Task: estimate the DFT-r2SCAN result for Cu_Co at the CSL interface between B20-type CoSi(001) and WC-type TaN(0001) with Ta termination of the TaN (one solute atom per 1.54 nm², matched at 8:21 surface cells, rotated by 0°, TaN strained by -0.5% and -1.5%) (remark: this method missed its lab check; an idealized interface, with no sites tried inside the TaN; r2SCAN probably overstates its magnetism; the host has moments that may be an artifact; the interface was relaxed in a higher electronic state; the conductor would break within itself first).
Answer: Rice-Wang change in the work of separation per solute atom (negative if embrittling) (solute on the TaN fracture surface) 0.62 eV and change in the work of separation per area (solute on the TaN fracture surface) 0.06 J/m²